DFT results

cubic hafnium tungstate was studied in r2SCAN+U, where its magnetic moment equals 0.00 μ_B/atom. Within r²SCAN, monoclinic Hf2N2Ti [C2/m, monoclinic] is found to have a ρ_calc of 11.04 g/cc, a decomposition energy (negative if stable) of 28 meV atom⁻¹, an E_coh per atom of 7.01 eV atom⁻¹ and a DOS(EF) of 0.37 per eV per atom. Si8BC8P [P3m1] (carriers: electrons) was studied in HSE06 with spin-orbit coupling where it matters, at 300 K, where its m*_DOS,e (HSE06) equals 0.79 m₀. tetragonal MgNi4P3 [P4/mmm, tetragonal] was studied in r2SCAN with the coupling to phonons, where its Sommerfeld constant from r2SCAN with any spin-orbit coupling correction included equals 13.16 mJ/(mol K²). BaSrCeO4 [Pmc21] was studied in HSE06, where its computed energy gap equals 4.18 eV. Within r²SCAN, tetragonal BaS4Zn3 [I-42m, tetragonal] is found to have a magnetic moment of 0.00 μ_B/atom. tetragonal As4FeGa3 [P-4m2, tetragonal] was studied in r²SCAN, where its heat of formation equals -0.28 eV atom⁻¹. Within phonons alone in PBEsol, at 300 K, trigonal Al4Be16Rh3Ru [P3m1, trigonal] is found to have an electron mean free path λ (300 K) of 18.4 nm. Within r²SCAN, hexagonal GaO3Y [P6_3cm, hexagonal] is found to have a ρ_calc of 5.58 g/cc, a decomposition energy (negative if stable) of 38 meV atom⁻¹ and an E_coh per atom of 6.09 eV atom⁻¹. rhombohedral Mg3MoO6 [R3, rhombohedral] was studied in r²SCAN, where its V/N equals 10.5 A^3/atom. Within strained cells' stresses (r2SCAN+rVV10), orthorhombic Se2Sn3Te [Pnma, orthorhombic] (temperature: 600, bands: hse06, carriers: electrons, doping: 19) is found to have a longitudinal elastic stiffness given to AMSET of 51 GPa. Within r²SCAN, ReIr [P-6m2] is found to have a G-modulus of 222 GPa and a Young's modulus (Y) of 561 GPa.